Simulation summary

gaseous IrMe3⁺, doublet, cation of: trimethyliridium
functional: ωB97X-D3(BJ)
center-to-ligand Ir-C separation: 1.980 Å
bond angle ∠(C–Ir–C): 110 deg

aniline adsorbed on amorphous Si2N2O with 1.7 NH2, 3.4 OH and 3.4 NH per nm², coverage 0.85 per nm², intact
functional: r²SCAN+rVV10
remark: one small patch, and a learned potential made the glass; the surface is metastable, as it has a lower form
E_def,surf: 0.25 eV
adsorbate strain energy (distortion/interaction analysis): 0.03 eV
adsorbate-surface interaction energy relative to the deformed fragments: -1.11 eV
nonlocal vdW term of the adsorption energy: -0.25 eV

Hf₀.₅Zr₀.₅O₂, polar orthorhombic Pca21 structure, O sublattice 1.56% vacant with no charge compensation, (001) film at 0% biaxial strain, one quasi-random Hf16Zr16O63 cell, single domain, axis 1 the long one and 3 along the polarization as counted from fluorite
functional: r²SCAN+rVV10
remark: not checked against measurements
second-order elastic constant C44: 93 GPa
second-order elastic constant C55: 95 GPa
second-order elastic constant C66: 134 GPa

CoSi₂(111) (bare, Si-Co-Si termination), N atom (in C8H21N2Si; bonded to 2 C and Si, and to Si of the surface; one of 2 alike) of reacted SiH2(NEt2)2 (split into C8H21N2Si (on Co and Si) and H (on Co)), coverage 0.91 per nm²
functional: r²SCAN ΔSCF on r²SCAN+rVV10 geometries
remark: its lab check passed, but had no case like this; other products may be lower
N 1s core-electron binding energy (CEBE) from EF on a scale anchored to one measured line: 399.35 eV

hydroxylated monoclinic HfO₂ (001) slab, 7.6 bridging OH per nm², 0.9 OH per nm² replaced by Br, reaction OH(surface) + 1/2 Br2(g) → Br(surface) + 1/2 O2(g) + 1/2 H2(g), 1.05 nm² cell
functional: r²SCAN+rVV10
remark: not checked against measurements
average ΔE of reaction over the coverage range from zero to the present coverage: 1.95 eV

ruthenium thermal ALD on the Ru(0001) surface by alternating Ru(CO)₅ and HCHO pulses, doses: 10 Pa for 2 s then 100 Pa for 10 s, with 5 s purges
functional: a mean-field microkinetic model on optB88-vdW//rev-vdW-DF2 (worse than guessing on published processes)
remark: this model missed its lab check; the model has no sink for the precursor's carbon, so any that stays limits growth; unlimited, CVD-like growth from an endless supply of gas, with solid C favoured
net per-cycle Ru growth at 100 °C: 7.9 atoms/nm²
net per-cycle Ru growth at 200 °C: 4600 atoms/nm²
net per-cycle Ru growth at 300 °C: 2700 atoms/nm²
net per-cycle Ru growth at 400 °C: 250 atoms/nm²

reaction step from Al(CH₃)₃I* and MoO₂I* to Al(CH₃)₂I* and MoO₂(CH₃)I* on the Mo(321) facet
functional: harmonic transition-state theory on optB88-vdW//rev-vdW-DF2
remark: the same calculation in rev-vdW-DF2 missed its lab check on barriers; only an estimate, as no saddle converged; further bonds break past the saddle
base-10 logarithm of the per-site forward rate constant in s⁻¹ at 200 °C and unit coverages: -1.3
base-10 logarithm of the per-site forward rate constant in s⁻¹ at 300 °C and unit coverages: 1.0
base-10 logarithm of the per-site forward rate constant in s⁻¹ at 400 °C and unit coverages: 2.6
log10 of the reverse rate coefficient in s⁻¹ per surface site at 300 °C, for unit coverages of the reacting species: -7.7

originally adsorbate-free Ge(100) with buckled dimer rows in p(2×2) order, with 4.7 HF nm⁻² added by adsorption, removal of one surface atom as GeF4(g), 1.28 nm² cell
functional: HSE06//r²SCAN+rVV10
remark: not checked against measurements; a rebuilt layer, which a real surface needn't reach; an upper bound
removal energy at the easiest site found, with any ligands taken from the surface: 2.52 eV

N(CH₃)₂ adsorbate on a Si/Ti-terminated (131) slab of C54-type TiSi₂ (bulk axes a < b < c)
functional: r²SCAN+rVV10//rev-vdW-DF2
remark: the same calculation in rev-vdW-DF2 missed its lab check
formation energy relative to CH₄(g), NH₃(g) and H₂(g): 0.93 eV

amorphous InZnO_x (In/Zn = 1/1), In atom (bonded to 5 O; 3.49 Å from the defect) at an O vacancy holding one H (charge +1; as H on metal; the missing O was bonded to 3 In and 1 Zn; nearest metals In at 2.0 Å, In at 2.3 Å, In at 2.5 Å, Zn at 2.6 Å and Zn at 2.6 Å)
functional: DFT (r2SCAN)
remark: such values missed their lab check, which had only other elements; a learned potential made the glass
¹¹⁵In quadrupole coupling C_Q (eQV_zz/h): -162 MHz
EFG asymmetry parameter η: 0.77

TiC(100) (clean surface), reaction HfCl4 → HfCl3* + Cl* at a full inhibitor layer of butanethiol (bound by BuSH → C4H9S* + H*; 2.5 per nm²), 1.21 nm² cell, gas at 10 Pa
functional: transition-state theory on rev-vdW-DF2//r²SCAN+rVV10
remark: not checked against measurements; an unconfirmed saddle; with estimated vibrations
Arrhenius activation energy of the surface reaction starting from the adsorbed state at 250 °C: 0.97 eV
log10(k/s⁻¹) from the adsorbed state at 250 °C: 3.7
log10 of the reverse rate constant in s⁻¹ at 250 °C: 10.0
log10 of the gross forward rate per site in s⁻¹ at 250 °C, not corrected for the reverse reaction: 3.6

wurtzite AlN with Mg on 16.7% of the cation sites and Hf on 16.7% of the cation sites, (0001) film at -2% biaxial strain, one quasi-random Al32Mg8Hf8N48 cell
functional: DFT-LDA
remark: not checked against measurements
longitudinal acoustic velocity along c (open circuit): 7.86 km s⁻¹